Computed values

cubic Co6InO8 (Fm-3m) by DFT-PBEsol -> magnetization M 0.5 μB per atom